DFT results

| crystal | symmetry | system | method | density of states within about 0.4 eV of the Fermi level [states/eV per atom] |
|---|---|---|---|---|
| TiMo3 | #225 | tantalum atom occupying a titanium lattice site, 1 in 8 | GGA-PBEsol | 0.749 |